Calculated properties

* Sn<sub>3</sub>CGe<sub>2</sub> (P3m1), (11-20) surface plane, 8.3 Å slab: GGA-PBE surface energy γ 0.46 J m-2
* rutile SnO2 (P42/mnm), (001) surface, 4.8 Å film: PET-OMat-S (machine-learned potential) surface energy γ 1.92 J m-2
* Cr3MnGaAl (P4mm), (110) surface, 4.1 Å film: GGA-PBEsol (remark: doubtful) surface energy γ 2.19 J m-2
* Ag<sub>2</sub>In<sub>3</sub> (P-3m1), (10-10) surface plane, 8.1 Å slab: GGA-PBEsol surface energy γ 0.71 J m-2
* A-type yttrium oxide (P-3m1), (0001) surface plane, 11.6 Å slab: optB88-vdW (remark: doubtful: it includes the strain energy of another functional's geometry) surface energy γ 1.02 J m-2 [experimental value: Y2O3 (cubic, Ia-3): mean surface energy = 1.66 J/m² (surface enthalpy)]
* Sn<sub>3</sub>Se<sub>2</sub>Te (Immm), (100) surface plane, 6.5 Å slab: PET-OMAD-S (machine-learned potential) surface energy γ 0.54 J m-2
* Hg<sub>2</sub>SSe (Cm), (010) surface plane, 4.3 Å slab: GGA-PBE (remark: doubtful: it includes the strain energy of another functional's geometry) surface energy γ 0.15 J m-2
* titanium monosilicide (Cmmm), (010) surface plane, 6.3 Å slab: AM05 (remark: doubtful: it includes the strain energy of another functional's geometry) surface energy γ 1.42 J m-2
* MgNiF<sub>4</sub> (Cmmm), (100) surface plane, 13.2 Å slab: GGA-PBE surface energy γ 0.55 J m-2
* AgCu (R-3m), (11-20) surface plane, 6.9 Å slab: WC (remark: doubtful: it includes the strain energy of another functional's geometry) surface energy γ 1.48 J m-2
* Ga<sub>3</sub>AlAs<sub>4</sub> (Cm), (010) surface plane, 9.9 Å slab: MACE-MPA-0 (machine-learned potential) surface energy γ 0.54 J m-2
* η-TiNi<sub>3</sub> (P6<sub>3</sub>/mmc), (0001) surface plane, 10.3 Å slab: r²SCAN (remark: doubtful: it includes the strain energy of another functional's geometry) surface energy γ 2.39 J m-2
* beta-nickel hydride, (110) surface plane, 6.5 Å slab: GGA-PBEsol surface energy γ 2.01 J m-2
* VMoN<sub>2</sub> (P-3m1), (10-10) surface plane, 9.7 Å slab: LDA (remark: doubtful: it includes the strain energy of another functional's geometry) surface energy γ 2.49 J m-2
* Cr3S4-type tricobalt tetraselenide, (001) surface plane, 5.3 Å slab: GGA-PBEsol surface energy γ 0.96 J m-2
* δ-titanium hydride, (111) surface plane, 23.0 Å slab: SevenNet-l3i5 (machine-learned potential) surface energy γ 0.83 J m-2
* δ-tungsten mononitride (P-6m2), (11-20) surface plane, 8.6 Å slab: WC (remark: doubtful: it includes the strain energy of another functional's geometry) surface energy γ 2.01 J m-2
* vanadium dioxide(R), (001) surface plane, 4.2 Å slab: r²SCAN (remark: doubtful: it includes the strain energy of another functional's geometry) surface energy γ 1.80 J m-2
* Ge<sub>2</sub>N<sub>2</sub>O (Cmc2<sub>1</sub>), (010) surface plane, 5.8 Å slab: GGA-PBEsol surface energy γ 1.62 J m-2
* W<sub>2</sub>Mo (I4/mmm), (001) surface plane, 9.5 Å slab: GGA-PBE surface energy γ 4.20 J m-2
* rock salt lanthanum monoselenide, (110) surface plane, 17.0 Å slab: GGA-PBE (remark: doubtful: it includes the strain energy of another functional's geometry) surface energy γ 0.95 J m-2
* Ge3C (P-6m2), (11-20) surface, 5.4 Å film: GGA-PBE (remark: doubtful: it includes the strain energy of another functional's geometry) surface energy γ 0.17 J m-2
* In<sub>2</sub>PSb (R-3m), (11-20) surface plane, 8.0 Å slab: GGA-PBE surface energy γ 0.45 J m-2
* SrPd<sub>2</sub>As<sub>2</sub> (I4/mmm), (100) surface plane, 8.9 Å slab: GGA-PBE surface energy γ 0.71 J m-2
* Al4AsSb3 (R3m), (11-20) surface, 10.7 Å film: GGA-PBEsol surface energy γ 0.62 J m-2
* ilmenite-type zinc metastannate, (0001) surface plane, 14.3 Å slab: GGA-PBE surface energy γ 0.34 J m-2
* ScTaC<sub>2</sub> (R-3m), (11-20) surface plane, 9.5 Å slab: GGA-PBEsol surface energy γ 3.39 J m-2
* TiRuO<sub>4</sub> (Cmmm), (010) surface plane, 10.0 Å slab: PET-OMat-S (machine-learned potential) surface energy γ 0.57 J m-2
* diyttrium carbide electride (R-3m), (11-20) surface plane, 9.0 Å slab: LDA (remark: doubtful: it includes the strain energy of another functional's geometry) surface energy γ 1.45 J m-2
* Al<sub>2</sub>CS (R-3m), (11-20) surface plane, 6.4 Å slab: GGA-PBEsol (remark: doubtful: it includes the strain energy of another functional's geometry) surface energy γ 1.65 J m-2
* hafnium nitride (P6<sub>3</sub>/mmc), (10-10) surface plane, 10.8 Å slab: r²SCAN (remark: doubtful: it includes the strain energy of another functional's geometry) surface energy γ 2.26 J m-2
* hcp Pt (P63/mmc), (10-10) surface, 9.6 Å film: GGA-PBEsol (remark: doubtful: it includes the strain energy of another functional's geometry) surface energy γ 1.45 J m-2 [experimental value: Pt (Fm-3m): mean surface energy = 2.28 J/m² (polycrystal)]